Calculated properties

* Sn3STe2 (space group Cm, monoclinic): LDA computed E_g 0.20 eV
* NaGaS2 (space group I-42d, tetragonal), at the lattice parameters of AgGaS2: PBEsol computed E_g 3.19 eV
* Li2PtH6 (space group Fm-3m): WC computed E_g 2.75 eV
* Y3PdZn2 (space group P4/mmm), +2.4% uniaxial strain along [001]: r2SCAN computed E_g 0.00 eV